Simulation summary

Crystal & Symmetry & measured & Method & Remark & E$_f$ [eV/atom] \\
\hline
TiMoS$_2$Se$_2$ & P$\bar{6}$m2, no. 187 & - & hybrid DFT (HSE06) & doubtful: it includes the strain energy of another functional's geometry & -1.0 \\
ZrTi$_2$S$_2$Se$_4$ & P3m1, no. 156 & - & r²SCAN+D3(BJ) & - & -1.5 \\
intermetallic Ta$_4$V$_3$ & P6/mmm, no. 191 & - & hybrid DFT (HSE06) & doubtful: it includes the strain energy of another functional's geometry & -0.1 \\
PbHgSeTe & P$\bar{6}$m2, no. 187 & - & r²SCAN+rVV10 & - & -0.2 \\
sodium hydrogen selenide & R$\bar{3}$m, no. 166 & NaHSe (II, R-3m): formation enthalpy -116.3 kJ/mol & MACE-MPA-0 (machine-learned potential) & - & -0.6 \\
ytterbium platinum silicide (YbPt$_2$Si$_2$) & I4/mmm, no. 139 & - & DFT (r2SCAN) & doubtful & -1.0 \\
Ca$_4$AsS$_2$Cl & I4/mmm, no. 139 & - & MACE-MPA-0 (machine-learned potential) & - & -1.9 \\
intermetallic FeMnNi & I4mm, no. 107 & - & RPA@PBEsol & doubtful: it includes the strain energy of another functional's geometry & 0.1 \\
zinc tantalum vanadium oxide (Zn$_6$Ta$_3$VO$_{16}$) & Cm, no. 8 & - & hybrid DFT (HSE06) & - & -2.1 \\
NiAs-type BeTe & P63/mmc & - & r²SCAN+D3(BJ) & - & 0.1 \\
H$_4$SnN$_2$F$_2$ & C2/m, no. 12 & - & DFT-PBEsol & doubtful: it includes the strain energy of another functional's geometry & -1.1 \\
Ga$_2$Al$_2$BN$_5$ & Imm2, no. 44 & - & DFT-PBEsol & - & -0.9 \\